Calculated properties

Within a learned potential, AlPt5Li2 (#55) is found to have a MLIP-relaxed energy of the most stable alternative polymorph from a structure search relative to the MLIP-relaxed crystal of -12 meV atom⁻¹.

LiPt2Al (I4/mmm) was studied in a learned potential, where its MLIP-relaxed energy of the most stable alternative polymorph from a structure search relative to the MLIP-relaxed crystal equals 11 meV atom⁻¹.

Within a learned potential, Sc4CS3 (#13) is found to have a MLIP-relaxed energy of the most stable alternative polymorph from a structure search relative to the MLIP-relaxed crystal of -11 meV atom⁻¹.

Be4ScC2N (#160) was studied in a learned potential, where its MLIP-relaxed energy of the most stable alternative polymorph from a structure search relative to the MLIP-relaxed crystal equals 109 meV atom⁻¹.

Within a learned potential, CsMn4NCl6 (F-43m) is found to have a MLIP-relaxed energy of the most stable alternative polymorph from a structure search relative to the MLIP-relaxed crystal of -27 meV atom⁻¹.